r2SCAN predicts that interstitial H (charge 0; as H on metal; nearest metals Ga at 1.8 Å, Ga at 2.5 Å, Ga at 2.5 Å, Ga at 2.8 Å and Ga at 3.0 Å) in amorphous Ga$_{2}$O$_{3}$ (remark: not checked against measurements; a learned potential made the glass; this form is never the stable one in HSE06) has a standard deviation of the complete electron paramagnetic resonance line shape from hyperfine coupling to indium, gallium and hydrogen nuclei of 18.7 mT, a standard deviation σ of the entire In, Ga and H hyperfine pattern in ESR after removing the nucleus with the largest contribution of 8.1 mT and an effective fraction of the ~180-atom cell over which the spin is delocalised (participation ratio) of 0.020.

r2SCAN predicts that cleavage on the (0001) plane of TaN (tantalum nitride) (P$\bar{6}$m2, No. 187) (WC-type) (remark: this method missed its lab check; r2SCAN probably overstates the clean faces' magnetism; leaves out plastic flow and lattice trapping) has an ideal brittle (Griffith) fracture toughness under mode I loading of 2.27 MPa m^0.5.